Simulation summary

## NaPd2PtGeSi (Imm2), He interstitial (He_i)
r²SCAN results
remark: in a cell of 12 atoms
binding energy Eb of one inserted He atom: -0.78 eV
effective volume of one added helium atom: 3.1 Å³

## BaLaAlO4 (P212121), He interstitial (He_i)
r²SCAN results
binding energy Eb of one inserted He atom: -1.13 eV
effective volume of one added helium atom: 5.9 Å³
difference in total cell magnetic moment (with minus without one interstitial He atom): 0.00 Bohr magnetons

## Ta4Ni7Al4 (P-43m), He interstitial (He_i)
r²SCAN results
binding energy Eb of one inserted He atom: -2.12 eV
effective volume of one added helium atom: 3.9 Å³
difference in total cell magnetic moment (with minus without one interstitial He atom): 0.00 Bohr magnetons

## NbS (niobium monosulfide) (P-6m2), He interstitial (He_i)
r²SCAN results
binding energy Eb of one inserted He atom: -3.52 eV
effective volume of one added helium atom: 6.8 Å³
difference in total cell magnetic moment (with minus without one interstitial He atom): 0.00 Bohr magnetons

## LaRu2P2 (I4/mmm), interstitial He
r²SCAN results
remark: in a cell of 15 atoms
binding energy Eb of one inserted He atom: -1.69 eV
effective volume of one added helium atom: 9.6 Å³

## Zr2CN (R-3m), He interstitial (He_i)
r²SCAN results
binding energy Eb of one inserted He atom: -3.79 eV
effective volume of one added helium atom: 5.3 Å³
difference in total cell magnetic moment (with minus without one interstitial He atom): 0.00 Bohr magnetons

## anti-bixbyite magnesium nitride, He interstitial (He_i)
r²SCAN results
binding energy Eb of one inserted He atom: -1.28 eV
effective volume of one added helium atom: 3.0 Å³
difference in total cell magnetic moment (with minus without one interstitial He atom): 0.00 Bohr magnetons

## CuV2O5 (P1), He interstitial (He_i)
r²SCAN results
binding energy Eb of one inserted He atom: -0.47 eV
effective volume of one added helium atom: 2.1 Å³
difference in total cell magnetic moment (with minus without one interstitial He atom): 0.00 Bohr magnetons

## Nb2Se (C2/m), He interstitial (He_i)
r²SCAN results
binding energy Eb of one inserted He atom: -0.77 eV
effective volume of one added helium atom: 5.8 Å³
difference in total cell magnetic moment (with minus without one interstitial He atom): 0.00 Bohr magnetons

## ScTi6C3O6 (P-31m), interstitial He
r²SCAN results
binding energy Eb of one inserted He atom: -0.61 eV
effective volume of one added helium atom: 2.8 Å³
difference in total cell magnetic moment (with minus without one interstitial He atom): 0.00 Bohr magnetons

## AlHf2TaN4 (P63mc), interstitial He
r²SCAN results
binding energy Eb of one inserted He atom: -2.36 eV
effective volume of one added helium atom: 2.9 Å³
difference in total cell magnetic moment (with minus without one interstitial He atom): 0.00 Bohr magnetons

## CaNb2O4 (Cmm2), He interstitial (He_i)
r²SCAN results
binding energy Eb of one inserted He atom: -0.49 eV
effective volume of one added helium atom: 2.0 Å³
difference in total cell magnetic moment (with minus without one interstitial He atom): 0.00 Bohr magnetons

## beta-aluminum titanate, He interstitial (He_i)
r²SCAN results
binding energy Eb of one inserted He atom: -0.60 eV
effective volume of one added helium atom: 1.4 Å³
difference in total cell magnetic moment (with minus without one interstitial He atom): 0.00 Bohr magnetons

## Lu2ScSiC (Cmcm), He interstitial (He_i)
r²SCAN results
remark: in a cell of 40 atoms
binding energy Eb of one inserted He atom: -1.40 eV
effective volume of one added helium atom: 2.0 Å³

## rutile-type zirconia, He interstitial (He_i)
r²SCAN results
remark: in a cell of 12 atoms
binding energy Eb of one inserted He atom: -1.34 eV
effective volume of one added helium atom: 1.2 Å³

## Pt2ZnAl2Si (P-4m2), He interstitial (He_i)
r²SCAN results
binding energy Eb of one inserted He atom: -1.29 eV
effective volume of one added helium atom: 3.0 Å³
difference in total cell magnetic moment (with minus without one interstitial He atom): 0.00 Bohr magnetons

## YCo3Ge2 (P6/mmm), He interstitial (He_i)
r²SCAN results
binding energy Eb of one inserted He atom: -1.91 eV
effective volume of one added helium atom: 3.7 Å³
difference in total cell magnetic moment (with minus without one interstitial He atom): 0.00 Bohr magnetons

## La2ScZr4S10 (C2/m), He interstitial (He_i)
r²SCAN results
binding energy Eb of one inserted He atom: -0.52 eV
effective volume of one added helium atom: 4.3 Å³
difference in total cell magnetic moment (with minus without one interstitial He atom): 0.00 Bohr magnetons

## Ta2Ni4Ir3Al6 (R3m), He interstitial (He_i)
r²SCAN results
binding energy Eb of one inserted He atom: -1.41 eV
effective volume of one added helium atom: 3.0 Å³
difference in total cell magnetic moment (with minus without one interstitial He atom): 0.00 Bohr magnetons

## Y2Zr5O13 (P1), He interstitial (He_i)
r²SCAN results
remark: in a cell of 20 atoms
binding energy Eb of one inserted He atom: -1.08 eV
effective volume of one added helium atom: 2.7 Å³

## Na2NiGa6Al20O41 (C2/m), He interstitial (He_i)
r²SCAN results
binding energy Eb of one inserted He atom: -0.35 eV
effective volume of one added helium atom: -0.2 Å³
difference in total cell magnetic moment (with minus without one interstitial He atom): 0.00 Bohr magnetons

## TiPdPtAl7 (I4mm), He interstitial (He_i)
r²SCAN results
remark: in a cell of 20 atoms
binding energy Eb of one inserted He atom: -1.38 eV
effective volume of one added helium atom: 3.8 Å³

## CaCuSF (P4/nmm), He interstitial (He_i)
r²SCAN results
binding energy Eb of one inserted He atom: -1.53 eV
effective volume of one added helium atom: 8.3 Å³
difference in total cell magnetic moment (with minus without one interstitial He atom): 0.00 Bohr magnetons

## Hf2GeC (P63/mmc), interstitial He
r²SCAN results
binding energy Eb of one inserted He atom: -2.75 eV
effective volume of one added helium atom: 8.3 Å³
difference in total cell magnetic moment (with minus without one interstitial He atom): 0.00 Bohr magnetons

## Ir4Cu2Ga9 (P31m), interstitial He
r²SCAN results
remark: in a cell of 15 atoms
binding energy Eb of one inserted He atom: -1.04 eV
effective volume of one added helium atom: 3.4 Å³

## Zr7Co4As8 (F-43m), He interstitial (He_i)
r²SCAN results
binding energy Eb of one inserted He atom: -0.29 eV
effective volume of one added helium atom: 2.3 Å³
difference in total cell magnetic moment (with minus without one interstitial He atom): 0.00 Bohr magnetons

## TiGe2O6 (Cc), He interstitial (He_i)
r²SCAN results
binding energy Eb of one inserted He atom: -0.36 eV
effective volume of one added helium atom: 24.6 Å³
difference in total cell magnetic moment (with minus without one interstitial He atom): 0.00 Bohr magnetons

## Sr2Pa2O7 (Fd-3m), interstitial He
r²SCAN results
binding energy Eb of one inserted He atom: -0.67 eV
effective volume of one added helium atom: 2.7 Å³
difference in total cell magnetic moment (with minus without one interstitial He atom): 0.00 Bohr magnetons

## Ba3Y2Zr2Si16N28 (P3m1), He interstitial (He_i)
r²SCAN results
binding energy Eb of one inserted He atom: -0.08 eV
effective volume of one added helium atom: 0.3 Å³
difference in total cell magnetic moment (with minus without one interstitial He atom): 0.00 Bohr magnetons

## Lu2OsAl3 (P63/mmc), He interstitial (He_i)
r²SCAN results
remark: in a cell of 24 atoms
binding energy Eb of one inserted He atom: -2.28 eV
effective volume of one added helium atom: 6.4 Å³

## Zr9N11 (P2/m), He interstitial (He_i)
r²SCAN results
binding energy Eb of one inserted He atom: -0.29 eV
effective volume of one added helium atom: 3.4 Å³
difference in total cell magnetic moment (with minus without one interstitial He atom): 0.00 Bohr magnetons

## Pt5Hg2AlSi7 (R3m), He interstitial (He_i)
r²SCAN results
binding energy Eb of one inserted He atom: -1.14 eV
effective volume of one added helium atom: 2.7 Å³
difference in total cell magnetic moment (with minus without one interstitial He atom): 0.00 Bohr magnetons